When Sr$_3$La (space group Pm-3m) is calculated with DFT-r2SCAN (remark: doubtful: it includes the strain energy of another functional's geometry), the alloy formation energy referenced to the Fm-3m phases of strontium and lanthanum is 183.4 meV/atom.